Calculated properties

The point defect Pt_B in Al7BN8 (Cm, #8) (ordered phase of the alloy) was studied in DD-RSH-CAM, where its nearest-neighbour Pt–N distance, charge state +3 equals 1.91 angstrom, its off-center displacement of Pt (charge state +3) equals 0.28 angstrom, its nearest-neighbour Pt–N distance, charge state +2 equals 1.97 angstrom, its off-center displacement of Pt (charge state +2) equals 0.30 angstrom, its nearest-neighbour Pt–N distance, charge state +1 equals 2.03 angstrom and its off-center displacement of Pt (charge state +1) equals 0.26 angstrom. The point defect Pt_Al in Al7N8Sc (Cm, #8) (ordered-alloy cell, site 2a, N coordination number 4, mean interatomic distance to these N atoms 1.91 Å) was studied in DD-RSH-CAM, where its nearest-neighbour Pt–N distance, charge state -3 equals 2.08 angstrom and its off-center displacement of Pt (charge state -3) equals 0.63 angstrom.